monoclinic C₂₄H₂₆Cl₁₄N₄Si [C2/m]
functional: r²SCAN
r²SCAN energy gap without spin-orbit interaction: 2.93 eV

monoclinic Y(SeO₃)₂ [P2₁/c]
functional: r²SCAN
spacing between the uppermost valence band and the next one of like spin: 0.00 eV

trigonal rubidium yttrium plutonium bromide RbYPuBr₆ [P3̄1c]
functional: r2SCAN+rVV10
in-plane (ab) electron effective mass: 4.8 m_e
electron effective mass along c: 21 m_e

C16H8F3NS3 [P-1]
functional: HSE06
calculated min. direct gap: 2.64 eV
calculated Eg^SOC: 2.43 eV

BaRh2InGa [P4/nmm]
functional: r²SCAN
remark: metallic, and in good metals electrons carry most of the heat
B/G ratio: 3.06
longitudinal elastic wave velocity (vl): 3.92 km s⁻¹
transverse speed of sound: 1.87 km s⁻¹
average sound speed v_avg: 2.10 km s⁻¹
Debye temperature: 225 K
lower limit of lattice thermal conductivity: 0.55 W m-1 K-1

cubic lithium lanthanum copper fluoride Li₄LaCu₃F₁₂ [Im3̄]
functional: r²SCAN
Js: 0.11 T
spin polarization at EF: -100 %

tetragonal Lu₂Si₂O₇ (lutetium disilicate) [P4₃2₁2]
functional: r2SCAN shifted to the HSE06 gap
optical absorption edge at 1 μm⁻¹ (direct transitions only): 7.21 eV
calculated absorption onset relative to the band gap: 0.18 eV
optical absorption edge at 10 μm⁻¹ (direct transitions only): 7.89 eV
coefficient of direct absorption for 589 nm light: 0.00 per μm
ideal solar cell efficiency for a 0.5 μm thick absorber with direct absorption only: 0.0 %

orthorhombic Sr-Au-Sn compound Sr₄Au₃Sn [Pmm2]
functional: r²SCAN
R at λ = 450 nm: 38 %
R at λ = 550 nm: 44 %
R at λ = 633 nm: 49 %
R at λ = 650 nm: 50 %

C11H18O3 [P21]
functional: r2SCAN+rVV10
average Bader volume of C: 8.6 Å3
average Bader volume of H: 6.5 Å3
average Bader volume of O: 15.8 Å3

monoclinic C₄H₄N₄O₂Zn [P2₁/c]
functional: r2SCAN+rVV10
B/G ratio: 1.85
longitudinal elastic wave velocity (vl): 3.74 km s⁻¹
transverse speed of sound: 2.10 km s⁻¹
average sound speed v_avg: 2.33 km s⁻¹
Debye temperature: 325 K
lower limit of lattice thermal conductivity: 0.96 W m-1 K-1

orthorhombic La-Ag-Ga compound La₂Ag₃Ga₅ [Ibam]
functional: r²SCAN
average partial charge on lanthanum by Bader partitioning: 1.53 e
average partial charge on silver by Bader partitioning: -0.67 e
average partial charge on gallium by Bader partitioning: -0.21 e

monoclinic La-Rh-Au compound La₆RhAu₂ [P2₁/c]
functional: r²SCAN
minimum La–Rh interatomic distance: 2.79 Å
minimum La–Au interatomic distance: 3.08 Å